DFT results

## rutile TiO2 [P42/mnm], +1% uniaxial strain along [001]
DFT-LDA results
E_strain: 1.231 meV/atom
axial stress under uniaxial loading (tensile positive): 3.998 GPa